With r²SCAN+rVV10, we obtain for Bi8Ag3Sr4 (No. 115) a volume-normalized absorption cross section of a small nanosphere in water (400–700 nm) of 32 μm²/μm³ and a volume-normalized absorption cross section of a small nanosphere in water (700–1350 nm) of 4.6 μm²/μm³. With r²SCAN+rVV10, we obtain for C22H44N2O4 (No. 2) an avg. Bader charge (C) of 0.29 e, an avg. Bader charge (H) of 0.03 e, an avg. Bader charge (O) of -1.22 e and an avg. Bader charge (N) of -1.32 e. With hybrid DFT (HSE06), we obtain for AuCe2S4 (No. 12) a largest sphere-integrated Ce moment magnitude of 0.97 μ_B. Calculations on Cr4Cu2CaBa4F28 (No. 5) with r²SCAN+U yield a volume per atom of 13.9 Å³ per atom.